Crystal	System	Theory	Remark	Cd 3d core-level shift (CLS) referenced to the ideal bulk crystal [eV]
zinc-blende CdTe	point defect I(Te), charge +1, atom: Cd with 3 Te at 2.79 to 2.80 Å and 1 I at 3.11 Å, 3.1 Å from the defect	PBEsol ΔSCF on r2SCAN geometries	such values missed their lab check, which had only other elements	0.48